Computed values

We ran HSE06 on yellow-phase CsSnI3 (space group Pnma, no. 62) and found that its computed energy band gap is 2.68 eV. We ran HSE06 on monoclinic Ba2Sn2Sb3 (space group C2/m, no. 12) and found that its computed energy band gap is 0.00 eV. When monoclinic ordered Ca3Sb1.5As0.5 (space group P21/c, no. 14) is calculated with HSE06, the computed energy band gap is 1.52 eV. We ran HSE06 on monoclinic Ca2ScWO6 (space group C2/m, no. 12) and found that its computed energy band gap is 1.26 eV. When KCu2(SO4)2(OH)·H2O (space group Cm) is calculated with HSE06, the computed energy band gap is 4.18 eV. When orthorhombic CuAsSe (space group Pnma, no. 62) is calculated with HSE06, the computed energy band gap is 0.15 eV. We ran HSE06 on monoclinic Bi2P4O13 (space group C2/c, no. 15) and found that its computed energy band gap is 6.33 eV. We ran HSE06 on orthorhombic KSrBi (space group Pnma, no. 62) and found that its computed energy band gap is 1.27 eV. We ran HSE06 on orthorhombic SrIn2SnBi2 (space group Pmc21, no. 26) and found that its computed energy band gap is 0.00 eV. When half-Heusler NbRuSb (space group F-43m, no. 216) is calculated with r2SCAN, the computed energy band gap is 0.57 eV. We ran HSE06 on monoclinic ScInBr4 (space group C2/m, no. 12) and found that its computed energy band gap is 2.32 eV. When monoclinic C13H9Cu2IN4 (space group P21/m, no. 11) is calculated with HSE06, the computed energy band gap is 2.39 eV.